The reaction Ru(dmbd)(CO)3 → Ru(dmbd)(CO)2* + CO (Ru(dmbd)(CO)3 = tricarbonyl(2,3-dimethylbutadiene)ruthenium) at a full inhibitor layer of bis(dimethylamino)dimethylsilane (bound by SiMe2(NMe2)2 + H* → SiC4H12N* + C2H7N; 2.1 per nm²) on amorphous SiO2 with 4.1×10¹⁴ OH/cm² (A = 1.45 nm², P = 10 Pa) was studied in transition-state theory on r2SCAN+rVV10 (remark: not checked against measurements; one patch of a glass that a learned potential made; the slab has a lower form; with estimated vibrations), where its log₁₀ of the Arrhenius prefactor for the surface reaction starting from the adsorbed state, in s⁻¹, at 250 °C equals 11.1 and its log10 k_fwd (k_fwd in s⁻¹, adsorbed reactant) at 250 °C equals -10.0.
Within transition-state theory on r2SCAN+rVV10, the reaction [C6H6N]* + CoCp2 → C5H5* + [C6H6N]Co(C5H5) (CoCp2 = bis(cyclopentadienyl)cobalt) at a full inhibitor layer of aniline (bound by aniline → C6H6N* + ½ H2; 5.4 per nm²), less one molecule per cell, on clean (111) facet of Cu (A = 1.48 nm², P = 10 Pa) (remark: not checked against measurements; a lower path may exist; an inhibitor lifts off the surface, over an unknown barrier; from a constrained structure, not a true saddle; with estimated vibrations) is found to have a log₁₀ of the Arrhenius prefactor for the surface reaction starting from the adsorbed state, in s⁻¹, at 250 °C of 11.2 and a log10 k_fwd (k_fwd in s⁻¹, adsorbed reactant) at 250 °C of -22.6.
The reaction [C2H2N3]* + HfCp(NMe2)3 → NMe2* + [C2H2N3]Hf(C5H5)(NMe2)2 (HfCp(NMe2)3 = (cyclopentadienyl)tris(dimethylamido)hafnium) at a full inhibitor layer of 1,2,4-triazole (bound by triazole + NH2* → C2H2N3* + NH3; 3.4 per nm²) on amorphous Si3N4 with surface densities of 4.3 NH2 and 4.3 NH per nm² (A = 1.16 nm², P = 10 Pa) was studied in transition-state theory on r2SCAN+rVV10 (remark: not checked against measurements; from a constrained structure, not a true saddle; its edge-sharing tetrahedra may be unusually reactive; one patch of a glass that a learned potential made; the slab has a lower form; with estimated vibrations), where its log₁₀ of the Arrhenius prefactor for the surface reaction starting from the adsorbed state, in s⁻¹, at 250 °C equals 13.1 and its log10 k_fwd (k_fwd in s⁻¹, adsorbed reactant) at 250 °C equals 2.0.
Within transition-state theory on r2SCAN+rVV10, the reaction [C5H4N]* + HfI4 → I* + [C5H4N]HfI3* at a full inhibitor layer of pyridine (bound by pyridine → C5H4N* + ½ H2; 4.7 per nm²) on clean (110) facet of W (A = 1.48 nm², P = 10 Pa) (remark: not checked against measurements; from a constrained structure, not a true saddle; with estimated vibrations) is found to have a log₁₀ of the Arrhenius prefactor for the surface reaction starting from the adsorbed state, in s⁻¹, at 250 °C of 12.1 and a log10 k_fwd (k_fwd in s⁻¹, adsorbed reactant) at 250 °C of -1.8.
The reaction RuCpEt(CO)2 → Ru(C5H5)Et(CO)* + CO (RuCpEt(CO)2 = dicarbonyl(cyclopentadienyl)(ethyl)ruthenium) on hydroxylated monoclinic ZrO2 (-111) surface with a bridging OH density of 4.5 nm⁻² (A = 1.33 nm², P = 10 Pa) was studied in transition-state theory on r2SCAN+rVV10 (remark: this method missed its lab check on sticking probabilities; with estimated vibrations), where its log₁₀ of the Arrhenius prefactor for the surface reaction starting from the adsorbed state, in s⁻¹, at 250 °C equals 13.5 and its log10 k_fwd (k_fwd in s⁻¹, adsorbed reactant) at 250 °C equals -4.9.
The reaction [C5HF6O2]* + Ru(EtCp)2 → EtCp* + [C5HF6O2]Ru(EtCp)* (Ru(EtCp)2 = bis(ethylcyclopentadienyl)ruthenium) at a full inhibitor layer of hexafluoroacetylacetone (enol) (bound by Hhfac → C5HO2F6* + ½ H2; 2.8 per nm²) on bare TiN(100) (1.78 nm² cell, gas at 10 Pa) was studied in transition-state theory on r2SCAN+rVV10 (remark: not checked against measurements; from a constrained structure, not a true saddle; its electronic state is in doubt; with estimated vibrations), where its log₁₀ of the Arrhenius prefactor for the surface reaction starting from the adsorbed state, in s⁻¹, at 250 °C equals 13.5 and its log10 k_fwd (k_fwd in s⁻¹, adsorbed reactant) at 250 °C equals -66.4.
Within transition-state theory on r2SCAN+rVV10, the reaction O-H* + HfCp(NMe2)3 → O-Hf(C5H5)(NMe2)2* + HNMe2 (HfCp(NMe2)3 = (cyclopentadienyl)tris(dimethylamido)hafnium) at a full inhibitor layer of ethanethiol (bound by EtSH + OH* → C2H5S* + H2O; 3.3 per nm²), less one molecule per cell, on amorphous HfO2 with 6.7×10¹⁴ OH/cm² (A = 1.19 nm², P = 10 Pa) (remark: not checked against measurements; a lower path may exist; one patch of a glass that a learned potential made; with estimated vibrations) is found to have a log₁₀ of the Arrhenius prefactor for the surface reaction starting from the adsorbed state, in s⁻¹, at 250 °C of 8.1 and a log10 k_fwd (k_fwd in s⁻¹, adsorbed reactant) at 250 °C of -4.6.
The reaction [C4H4S]* + Ru(tmm)(CO)3 → [C4H4S]Ru(tmm)(CO)2* + CO (Ru(tmm)(CO)3 = tricarbonyl(trimethylenemethane)ruthenium) at a full inhibitor layer of thiophene (bound by thiophene → C4H4S*; 2.5 per nm²), less one molecule per cell, on bare Ru(0001) (1.57 nm² cell, gas at 10 Pa) was studied in transition-state theory on r2SCAN+rVV10 (remark: not checked against measurements; from a constrained structure, not a true saddle; the top may be a constrained point on the way into the layer; with estimated vibrations), where its log₁₀ of the Arrhenius prefactor for the surface reaction starting from the adsorbed state, in s⁻¹, at 250 °C equals 12.1 and its log10 k_fwd (k_fwd in s⁻¹, adsorbed reactant) at 250 °C equals 8.5.